[r2SCAN] bare β-Si3N4(10-10), recoil ejection of N from the surface, kick along the outward normal to the N atom, which has 3 N-Si bonds to the surface and lies 0.02 Å below the highest atom, 1.32 nm² cell at 0 K: mean N-Si bond length between it and the substrate before the kick = 1.71 Å, q_Bader of the kicked N (before the kick) = -2.28 e, mean Bader charge on the bonded Si neighbors before the kick = 2.98 e